Calculated properties

WC gives fluorite-type PtGa2 in Fm-3m (on the lattice of AuGa2) a density of states within about 0.2 eV of the Fermi level of 0.460 states/eV per atom and a mean Fermi velocity of 8.939 10⁵ m/s.
DFT (r2SCAN) gives B32 lithium aluminide (biaxially strained by -2% in the (001) plane) a density of states within about 0.2 eV of the Fermi level of 0.135 states/eV per atom, a Drude plasma energy (mean over directions) of 2.713 eV, a Drude plasma energy (in the basal plane) of 2.590 eV, a Drude plasma energy (along c) of 2.944 eV, a resistivity times mean free path, ρλ (mean over directions) of 40.23 10⁻¹⁶ Ω m² and a resistivity times mean free path, ρλ (in the basal plane) of 44.70 10⁻¹⁶ Ω m².
DFT (PBEsol) predicts that WSi in No. 221 (fixed RuSi cell) has a density of states within about 0.2 eV of the Fermi level of 0.964 states/eV per atom, a mean Fermi velocity of 5.141 10⁵ m/s, a Drude plasma energy (mean over directions) of 9.081 eV and a resistivity times mean free path, ρλ (mean over directions) of 3.891 10⁻¹⁶ Ω m².
DFT (PBEsol) predicts that CdTe (cadmium telluride) in No. 194 has a density of states within about 0.2 eV of the Fermi level of 0.246 states/eV per atom, a mean Fermi velocity of 4.870 10⁵ m/s and an energy relative to the zinc blende structure of 154.8 meV/atom.
DFT (PBEsol) predicts that low-temperature LaIr2Si2 has a density of states within about 0.2 eV of the Fermi level of 0.391 states/eV per atom, a Drude plasma energy (mean over directions) of 4.013 eV, a Drude plasma energy (in the basal plane) of 3.324 eV, a Drude plasma energy (along c) of 5.120 eV, a resistivity times mean free path, ρλ (mean over directions) of 16.73 10⁻¹⁶ Ω m² and a resistivity times mean free path, ρλ (in the basal plane) of 22.37 10⁻¹⁶ Ω m².
LAK predicts that Ti2Ag in No. 139 has a density of states within about 0.2 eV of the Fermi level of 0.561 states/eV per atom and a mean Fermi velocity of 3.889 10⁵ m/s.
DFT (PBE) gives ZrTi2NbN4 in P4mm a density of states within about 0.2 eV of the Fermi level of 0.425 states/eV per atom.
DFT (PBEsol) gives PdAuInSb in No. 156 a density of states within about 0.2 eV of the Fermi level of 0.349 states/eV per atom, a mean Fermi velocity of 8.458 10⁵ m/s, a shear modulus (Hill average) of 29.78 GPa, a Young's modulus (Hill average) of 81.84 GPa, an elastic constant C11 of 133.1 GPa and an elastic constant C12 of 100.6 GPa.
WC predicts that NbRuRhGa in No. 99 has a density of states within about 0.2 eV of the Fermi level of 0.689 states/eV per atom and a mean Fermi velocity of 3.814 10⁵ m/s.
DFT (PBEsol) gives TiV2CN2 in No. 187 (fixed TiW2CN2 cell) a density of states within about 0.2 eV of the Fermi level of 0.673 states/eV per atom, a spin polarisation near the Fermi level of -21.18 %, a largest spin moment on one atom of 0.436 μB, a Drude plasma energy (mean over directions) of 3.165 eV, a Drude plasma energy (in the basal plane) of 3.526 eV and a Drude plasma energy (along c) of 2.275 eV.
AM05 predicts that AuAg2Pd in P-6m2 (remark: doubtful) has a density of states within about 0.2 eV of the Fermi level of 0.343 states/eV per atom and a mean Fermi velocity of 9.407 10⁵ m/s.
PBEsol+SOC predicts that Mo2AsB in No. 187 (fixed Mo2AsP cell) has a density of states within about 0.2 eV of the Fermi level of 0.472 states/eV per atom and a mean Fermi velocity of 3.896 10⁵ m/s.
DFT (PBEsol) predicts that C15 LaRh2 (fixed LaPt2 cell) (remark: doubtful) has a density of states within about 0.2 eV of the Fermi level of 0.557 states/eV per atom.
DFT (PBEsol) gives NbIr in No. 51 a density of states within about 0.2 eV of the Fermi level of 0.964 states/eV per atom and a mean Fermi velocity of 4.242 10⁵ m/s.
DFT (PBEsol) gives WTaN2 in No. 156 a density of states within about 0.2 eV of the Fermi level of 0.756 states/eV per atom, a mean Fermi velocity of 2.775 10⁵ m/s, a Drude plasma energy (mean over directions) of 4.153 eV, a Drude plasma energy (in the basal plane) of 4.392 eV, a Drude plasma energy (along c) of 3.627 eV and a resistivity times mean free path, ρλ (mean over directions) of 9.422 10⁻¹⁶ Ω m².
DFT (PBE) gives RuCoAl2 in No. 123 a density of states within about 0.2 eV of the Fermi level of 0.585 states/eV per atom, a mean Fermi velocity of 3.769 10⁵ m/s, a shear modulus (Hill average) of 108.4 GPa, a Young's modulus (Hill average) of 272.8 GPa, an elastic constant C11 of 296.3 GPa and an elastic constant C12 of 125.6 GPa.
optB88-vdW gives NbSiC2 in No. 115 a density of states within about 0.2 eV of the Fermi level of 0.312 states/eV per atom.
DFT (LDA) predicts that CaPb3 in No. 221 (fixed LaPb3 cell) has a density of states within about 0.2 eV of the Fermi level of 0.368 states/eV per atom.
DFT (PBEsol) gives rock-salt SnAs in Fm-3m (at 3 GPa) a density of states within about 0.2 eV of the Fermi level of 0.307 states/eV per atom, a mean Fermi velocity of 15.19 10⁵ m/s, a Drude plasma energy (mean over directions) of 9.136 eV and a resistivity times mean free path, ρλ (mean over directions) of 9.021 10⁻¹⁶ Ω m².
DFT (r2SCAN) predicts that B2 RhAl in Pm-3m (at 3 GPa) has a density of states within about 0.2 eV of the Fermi level of 0.233 states/eV per atom, a mean Fermi velocity of 6.229 10⁵ m/s, a Drude plasma energy (mean over directions) of 5.009 eV and a resistivity times mean free path, ρλ (mean over directions) of 17.34 10⁻¹⁶ Ω m².
DFT (PBEsol) predicts that rock-salt yttrium monoselenide has a density of states within about 0.2 eV of the Fermi level of 0.495 states/eV per atom, a mean Fermi velocity of 8.500 10⁵ m/s, a Drude plasma energy (mean over directions) of 6.513 eV and a resistivity times mean free path, ρλ (mean over directions) of 10.47 10⁻¹⁶ Ω m².
DFT (PBE) gives TiRuPtSi2 in I-4m2 a density of states within about 0.2 eV of the Fermi level of 0.538 states/eV per atom.
SCAN predicts that Hg2S in No. 224 (remark: doubtful) has a density of states within about 0.2 eV of the Fermi level of 0.693 states/eV per atom.
DFT (PBE) gives Ga2PAs in R-3m (on the lattice of Al2PAs) a density of states within about 0.2 eV of the Fermi level of 0.449 states/eV per atom and a mean Fermi velocity of 8.300 10⁵ m/s.
DFT (PBE) gives Pt2Al3 in P-3m1 (-1.5% biaxial strain in the (0001) plane) a density of states within about 0.2 eV of the Fermi level of 0.168 states/eV per atom.
PBE+SOC predicts that rock-salt hafnium nitride in No. 225 (biaxially strained by -1.2% in the (110) plane) has a density of states within about 0.2 eV of the Fermi level of 0.291 states/eV per atom and a mean Fermi velocity of 10.89 10⁵ m/s.
DFT (r2SCAN) predicts that AuCuSn2 in No. 164 has a density of states within about 0.2 eV of the Fermi level of 0.307 states/eV per atom, a mean Fermi velocity of 11.83 10⁵ m/s, a shear modulus (Hill average) of 32.11 GPa, a Young's modulus (Hill average) of 86.03 GPa, an elastic constant C11 of 121.0 GPa and an elastic constant C12 of 79.26 GPa.
WC predicts that YRu2Si2 in I4/mmm has a density of states within about 0.2 eV of the Fermi level of 0.534 states/eV per atom.
optB88-vdW predicts that B20 rhenium monosilicide has a density of states within about 0.2 eV of the Fermi level of 0.644 states/eV per atom.
DFT (PBEsol) predicts that Ti2AlN in P63/mmc has a density of states within about 0.2 eV of the Fermi level of 0.463 states/eV per atom.
BLYP predicts that TaMoCN in P3m1 has a density of states within about 0.2 eV of the Fermi level of 0.309 states/eV per atom.
DFT (PBEsol) predicts that TaN in P63/mmc has a density of states within about 0.2 eV of the Fermi level of 0.168 states/eV per atom, a mean Fermi velocity of 4.359 10⁵ m/s, a shear modulus (Hill average) of 228.0 GPa, a Young's modulus (Hill average) of 566.1 GPa, an elastic constant C11 of 676.5 GPa and an elastic constant C12 of 243.3 GPa. Experiment gives TaN (hexagonal) a Young's modulus of 590 GPa.